DFT results

## BiSbTe3 (space group P2/m), Ru atom occupying a Bi lattice site (Ru_Bi), an ordered alloy
HSE06 results
nearest-neighbour Ru–Te distance, charge state 0: 2.67 Å
off-center displacement of Ru (charge state 0): 0.28 Å
nearest-neighbour Ru–Te distance, charge state -1: 2.66 Å
off-center displacement of Ru (charge state -1): 0.31 Å